Simulation summary

[r2SCAN meta-GGA] ordered Y3CuAl0.5In1.5 (space group I4mm, No. 107) (remark: without LO-TO splitting): highest phonon wavenumber at q = 0 (without LO–TO splitting) = 235 cm^-1
[DFT (PBEsol)] SnNiF6 (space group R-3, No. 148), under uniaxial strain of -2% in the [0001] direction: frequency of the lowest Γ-point optical mode (negative values denote imaginary frequencies) = 122.7 cm^-1